{"compound": "LaAuSb", "space_group": "P63/mmc", "system": "electrons", "method": "r²SCAN + spin-orbit coupling", "remark": "The undoped crystal's own electrons and holes change the coefficient by 10 μV/K or more up to 10²⁰ per cm³ at 300 K, up to 10²⁰ at 600 K and up to 10²⁰ at 900 K, and the second set's often at heavier doping and lower temperature too. Those values, of which some even have their sign reversed, hang on the overlap, and on giving electrons and holes the same relaxation time. r2SCAN can close a real gap", "S at carrier concentration 1e+18 cm⁻³ and T = 900 K [uV/K]": -3, "S at carrier concentration 1e+19 cm⁻³ and T = 900 K [uV/K]": -5, "S at carrier concentration 1e+20 cm⁻³ and T = 900 K [uV/K]": -35}
{"compound": "Mg₁₅ZnO₁₆", "space_group": "P4/mmm", "system": "p-type conduction", "method": "HSE06 + spin-orbit coupling", "S at carrier concentration 1e+18 cm⁻³ and T = 900 K [uV/K]": 837, "S at carrier concentration 1e+19 cm⁻³ and T = 900 K [uV/K]": 639, "S at carrier concentration 1e+20 cm⁻³ and T = 900 K [uV/K]": 441, "S at carrier concentration 1e+21 cm⁻³ and T = 900 K [uV/K]": 247}